Calculated properties

CHGNet 0.3.0 (machine-learned potential) run on ordered Mg0.5Zn0.5O (P-4m2), -2% biaxial strain in the (100) plane finished: strain energy E_s = 5.100 meV atom⁻¹, avg. in-plane stress (+ = tension) = -3.261 GPa
PET-MAD-S 1.6 (machine-learned potential) run on Li3Sb (Fm-3m), +0.5% uniaxial strain along [111] finished: strain energy E_s = 0.140 meV atom⁻¹, axial stress under uniaxial loading (tensile positive) = 0.487 GPa
DFT-PBE run on ScAlN2 (R-3m), +2.25% shear strain between [0001] and [11-20] finished: strain energy E_s = 2.129 meV atom⁻¹, shear stress = 3.080 GPa
CHGNet 0.3.0 (machine-learned potential) run on wurtzite zinc sulfide, -3% biaxial strain in the (0001) plane, other dimensions held finished: strain energy E_s = 21.17 meV atom⁻¹, avg. in-plane stress (+ = tension) = -5.988 GPa
DFT-r2SCAN run on LiPN2 (I-42d), -1% uniaxial strain along [100] finished: strain energy E_s = 0.645 meV atom⁻¹, axial stress under uniaxial loading (tensile positive) = -2.051 GPa
SevenNet-0 (machine-learned potential) run on AlAs (aluminum arsenide), +3% uniaxial strain along [001] finished: strain energy E_s = 4.344 meV atom⁻¹, axial stress under uniaxial loading (tensile positive) = 1.980 GPa
BKS (force field) run on alpha-quartz silica (P3_121), +1.2% biaxial strain in the (0001) plane finished: strain energy E_s = 1.056 meV atom⁻¹, avg. in-plane stress (+ = tension) = 1.086 GPa
MACE-MPA-0 (machine-learned potential) run on MgCN2 (magnesium cyanamide) (R-3m), +2.4% biaxial strain in the (0001) plane finished: strain energy E_s = 8.627 meV atom⁻¹, avg. in-plane stress (+ = tension) = 4.718 GPa
GFN1-xTB (tight binding) run on Ir (iridium), +1.5% biaxial strain in the (001) plane finished: strain energy E_s = 8.879 meV atom⁻¹, avg. in-plane stress (+ = tension) = 5.383 GPa
PET-OMat-S (machine-learned potential) run on antifluorite Mg2Sn (Fm-3m), -1% biaxial strain in the (001) plane finished: strain energy E_s = 1.029 meV atom⁻¹, avg. in-plane stress (+ = tension) = -0.639 GPa